Computed values

Ir3Pd (I4/mmm, tetragonal); r2SCAN; Drude plasma energy ħΩ_p: 6.82 eV; root mean square (RMS) electron velocity on the Fermi surface: 4.63 ×10⁵ m/s; ρλ: 5.46 ×10⁻¹⁶ Ω m²; lowest Drude plasma frequency: 4.99 eV; ω_p,max: 7.57 eV; ρλ product along the best axis: 4.59 ×10⁻¹⁶ Ω m²